With PET-OMat-S (machine-learned potential), we obtain for L12 NbRu3 (+2.4% [110] uniaxial strain, lateral dimensions fixed) an E_strained − E_unstrained of 10.61 meV per atom and an axial stress under uniaxial loading (tensile positive) of 9.293 GPa.
With r2SCAN meta-GGA, we obtain for Zr2PdMn3Al2 intermetallic in P3m1, no. 156 (ε_biax = +1.6% in the (10-10) plane, all other strains zero) (remark: doubtful) an E_strained − E_unstrained of 6.494 meV per atom and a mean biaxial stress (tension positive) of 3.672 GPa.
Calculations on rhodium tin germanide (Rh10SnGe5) in Pm, no. 6 (+3% (001) biaxial strain) with PET-OMat-S (machine-learned potential) yield an E_strained − E_unstrained of 16.04 meV per atom and a mean biaxial stress (tension positive) of 5.570 GPa.
With PET-OMat-S (machine-learned potential), we obtain for YTi2N3 in I4/mmm (+1% biaxial strain in the (001) plane) an E_strained − E_unstrained of 3.090 meV per atom and a mean biaxial stress (tension positive) of 4.243 GPa.
Calculations on Ga6AsP5 in C222, no. 21 (+0.8% [010] uniaxial strain) with PET-OMat-S (machine-learned potential) yield an E_strained − E_unstrained of 0.345 meV per atom and an axial stress under uniaxial loading (tensile positive) of 0.676 GPa.
Calculations on Co3NiCu2 in P4mm (+0.5% biaxial strain in the (001) plane) with PET-OMat-S (machine-learned potential) yield an E_strained − E_unstrained of 0.341 meV per atom and a mean biaxial stress (tension positive) of 0.967 GPa.
With CHGNet 0.3.0 (machine-learned potential), we obtain for CuMoFe2Pt4 intermetallic in P4/mmm, no. 123 (+0.75% (001) biaxial strain) an E_strained − E_unstrained of 0.381 meV per atom and a mean biaxial stress (tension positive) of 0.555 GPa.
With r2SCAN meta-GGA, we obtain for cobalt tungsten silicide (Co2WSi3) in P-4m2, no. 115 (ε_biax = +1.6% in the (001) plane, all other strains zero) an E_strained − E_unstrained of 10.15 meV per atom and a mean biaxial stress (tension positive) of 7.425 GPa.
Calculations on double perovskite Ba2YSbO6 in Fm-3m (+2.25% shear strain between [110] and [001]) with PET-OMAD-S (machine-learned potential) yield an E_strained − E_unstrained of 1.609 meV per atom and a shearing stress (τ) of 1.539 GPa.
With GFN1-xTB (tight binding), we obtain for willemite-II Si3N4 (+1% (001) biaxial strain) an E_strained − E_unstrained of 1.945 meV per atom and a mean biaxial stress (tension positive) of 2.980 GPa.
With r2SCAN meta-GGA, we obtain for Si2CN4 in Aea2, no. 41 (-4.5% (010) biaxial strain) an E_strained − E_unstrained of 31.37 meV per atom and a mean biaxial stress (tension positive) of -8.791 GPa.
With PET-OMAD-S (machine-learned potential), we obtain for Ba3SSe2 in Immm (+3% shear strain between [001] and [100]) an E_strained − E_unstrained of 3.706 meV per atom and a shearing stress (τ) of 1.170 GPa.
Calculations on BaAg2SiO3Se in Cmm2, no. 35 (-1% (100) biaxial strain) with r2SCAN meta-GGA yield an E_strained − E_unstrained of 1.001 meV per atom and a mean biaxial stress (tension positive) of -0.906 GPa.
Calculations on TiRuAl5 in P4/mmm (-3% biaxial strain in the (001) plane) with PET-OMAD-S (machine-learned potential) yield an E_strained − E_unstrained of 17.54 meV per atom and a mean biaxial stress (tension positive) of -6.312 GPa.
With r²SCAN+rVV10, we obtain for tin bromide (SnBr2) in Pnma, no. 62 (-3% [001] uniaxial strain) an E_strained − E_unstrained of 1.216 meV per atom and an axial stress under uniaxial loading (tensile positive) of -0.426 GPa.
Calculations on barium copper sulfide (BaCu2S2) in I4/mmm, no. 139 (-1.5% [110] uniaxial strain) with r2SCAN meta-GGA yield an E_strained − E_unstrained of 0.939 meV per atom and an axial stress under uniaxial loading (tensile positive) of -1.021 GPa.
With BEEF-vdW, we obtain for alpha-O in C2/m (+2% uniaxial strain along [010], other dimensions held) (remark: doubtful: a control may not isolate what it is meant to, or may not be quite as described) an E_strained − E_unstrained of 3.401 meV per atom and an axial stress under uniaxial loading (tensile positive) of -0.053 GPa.
Calculations on calcium magnesium platinum germanide (Ca2MgPt4Ge3) in P-4m2, no. 115 (-3% (110) biaxial strain) with DFT (PBEsol) (remark: doubtful) yield an E_strained − E_unstrained of 2.086 meV per atom.
With PET-OMAD-S (machine-learned potential), we obtain for Ag15P4S16Cl3 in I-43d, no. 220 (ε_biax = +3% in the (110) plane, all other strains zero) an E_strained − E_unstrained of 13.68 meV per atom and a mean biaxial stress (tension positive) of 3.285 GPa.
With SevenNet-0 (machine-learned potential), we obtain for MgCd3SSe3 in P3m1, no. 156 (-1.5% (0001) biaxial strain) an E_strained − E_unstrained of 3.171 meV per atom and a mean biaxial stress (tension positive) of -1.209 GPa.
With SevenNet-l3i5+D3(BJ) (machine-learned potential), we obtain for COSe in R3m, no. 160 (+1.5% (10-10) biaxial strain) an E_strained − E_unstrained of 0.449 meV per atom and a mean biaxial stress (tension positive) of 0.157 GPa.
With r²SCAN+D3(BJ), we obtain for Sc2CF2 in R-3m (+1.5% shear strain between [11-20] and [0001]) an E_strained − E_unstrained of 0.126 meV per atom and a shearing stress (τ) of 0.224 GPa.
Calculations on GeC in P63/mmc, no. 194 (-2.4% [0001] uniaxial strain) with GFN1-xTB (tight binding) (remark: doubtful: it relaxed to a cell whose proportions differ from the given one's by over 8%) yield an E_strained − E_unstrained of 0.387 meV per atom and an axial stress under uniaxial loading (tensile positive) of -0.282 GPa.
With PET-OMat-S (machine-learned potential), we obtain for MoRu5 intermetallic in Cmmm, no. 65 (ε_biax = +2% in the (001) plane, all other strains zero) an E_strained − E_unstrained of 20.55 meV per atom and a mean biaxial stress (tension positive) of 11.17 GPa.